## Mo4Ru6CoNi (#8), uniaxial strain ε = +1.5% along [001]
r²SCAN results
longest distance from Ru to its first shell of neighbours: 2.756 Å
mean transverse strain: -0.471 %

## IrRu5 (#65), -1% equibiaxial strain in (001)
r²SCAN results
longest distance from Ru to its first shell of neighbours: 2.693 Å
strain normal to the (001) plane: 0.869 %

## TiRuSi (Pnma), -3% biaxial strain in the (001) plane
r²SCAN results
longest distance from Ru to its first shell of neighbours: 2.418 Å
strain normal to the (001) plane: 3.705 %

## RuCo4Al5 (#65), -2.4% equibiaxial strain in (001)
r²SCAN results
longest distance from Ru to its first shell of neighbours: 2.496 Å
strain normal to the (001) plane: 1.825 %

## Ru4Cu (#71)
r²SCAN results
longest distance from Ru to its first shell of neighbours: 2.723 Å

## LaRuC2 (#63)
r²SCAN results
longest distance from Ru to its first shell of neighbours: 2.152 Å

## Ru2CuAl6 (#15), uniaxial strain ε = -0.5% along [010]
r²SCAN results
longest distance from Ru to its first shell of neighbours: 2.518 Å
mean transverse strain: 0.182 %

## Ti6Nb3FeRu2 (#65), uniaxial strain ε = -1.5% along [100]
r²SCAN results
longest distance from Ru to its first shell of neighbours: 2.678 Å
mean transverse strain: 0.682 %